{"formula": "FeCoP(210) surface", "sg": "Pnma", "xc": "r²SCAN", "electron work function [eV]": 4.8}
{"formula": "Ca5Sb2Te2", "sg": "C2/m", "case": "temperature: 300", "xc": "HSE06", "largest eigenvalue of the κl tensor at 300 K (HSE06 + BTE) [W/mK]": 3.19, "average lattice thermal conductivity without isotope scattering at 300 K from the Boltzmann transport equation using HSE06 [W/mK]": 2.44, "4ph share of the total scattering rate of heat-carrying phonons at 300 K (HSE06 phonon BTE) [%]": 11.7, "phonon mean free path at 50% cumulative lattice thermal conductivity at 300 K (BTE, HSE06) [nm]": 25.0, "HSE06 lattice thermal conductivity in the a direction at 300 K from the phonon BTE [W/mK]": 2.49, "lattice thermal conductivity along the b axis at 300 K from the Boltzmann transport equation with HSE06 [W/mK]": 3.19}
{"formula": "AgZn2GaSe4", "sg": "I-42m", "xc": "r²SCAN", "a-axis lattice thermal conductivity at 300 K (r2SCAN, phonon BTE) [W/mK]": 3.20, "κL along b at 300 K (r2SCAN, phonon BTE) [W/mK]": 3.20, "c-axis phonon thermal conductivity κph at T = 300 K (Boltzmann transport equation, r²SCAN meta-GGA) [W/mK]": 3.01, "thermal-conductivity-weighted median phonon mean free path at 300 K from r2SCAN BTE calculations [nm]": 68.1, "isotopically pure average lattice thermal conductivity at 300 K (r2SCAN, BTE) [W/mK]": 3.18, "four-phonon contribution to the total scattering rate of heat-carrying phonons at 300 K (BTE, r2SCAN) [%]": 20.8}
{"formula": "high-temperature trivanadium pentoxide", "sg": "C2/c", "xc": "r2SCAN, for the best-conducting or the mean polarisation", "remark": "above a zero of ε1 at 0.32 eV that is too damped to count", "lowest plasmon energy for the electric field along the most conductive direction or averaged over directions [eV]": 2.12}
{"formula": "AgCd2AlSe2S2", "sg": "Cm", "xc": "r2SCAN's bands fitted to HSE06's (with spin-orbit coupling)", "HSE06+SOC band gap of the bands used [eV]": 1.54}
{"formula": "LiEr4Ge4", "sg": "Pnma", "xc": "a learned potential, at 300 K with vibrations, on a structure that the potential relaxed and DFT didn't", "MLIP atomic volume at 300 K with phonon contributions [Å3/atom]": 21.73}
{"formula": "Cu2Al2SeS3", "sg": "C2", "xc": "r²SCAN", "net magnetization [μ_B/atom]": 0.0}
{"formula": "ZnMoN2", "sg": "P6_3mc", "xc": "r2SCANh", "net magnetization [μ_B/atom]": 0.0}
{"formula": "indium(II) oxide (InO)", "sg": "I4/mmm", "xc": "r²SCAN", "D_calc [g/cm^3]": 5.96, "signed distance to the hull of all other phases (positive above) [meV/atom]": -4, "cohesive energy per atom [eV per atom]": 4.15}
{"formula": "Zr3Fe2Si3", "sg": "Cmcm", "xc": "r²SCAN", "formation energy from the elements [eV per atom]": -0.7}
{"formula": "Zn2AsN3", "sg": "Cmc2_1", "xc": "Boltzmann equation in r2SCAN", "r2SCAN BTE coherent share of κ_lat at 300 K [%]": 0.55, "anisotropy factor κ_lat(max)/κ_lat(min) at T = 300 K from the BTE with the r2SCAN meta-GGA": 1.10, "worst-direction phonon thermal conductivity kph at 300 K (Boltzmann transport, r2SCAN) [W/mK]": 37.30, "mean ratio of phonon line width to phonon frequency at 300 K (DFT-BTE, r2SCAN) [%]": 1.02, "κl,avg at T = 300 K (r²SCAN) [W/mK]": 38.6}
{"formula": "Pt2Ge3(201) surface", "sg": "Pnma", "xc": "r²SCAN", "surface energy per unit area [J m⁻²]": 1.1}